According to ωB97M-V//ωB97X-D3(BJ), the H-loss channel forming SnH2(CF3)⁻ in DEA to gaseous SnH3(CF3) (remark: not checked against measurements) has a thermochemical threshold E_th(0 K) of 0.60 eV.
At the HSE06-D3(BJ)//r²SCAN+rVV10 level, the reaction O-H* + Ru(acac)2(CO)2 → O-Ru(acac)(CO)2* + Hacac (Ru(acac)2(CO)2 = bis(acetylacetonato)dicarbonylruthenium) on amorphous Ta2O5 with 4.7 OH/nm² (1.27 nm² of surface per supercell) (remark: r2SCAN+rVV10 missed its lab check on barriers; crowded by its periodic images; one patch of a glass that a learned potential made; the saddle may be that of another motion; the slab has a lower form) shows a transition-state energy relative to the adsorbed state of 1.29 eV and a saddle-point energy relative to the isolated reactants of -0.61 eV.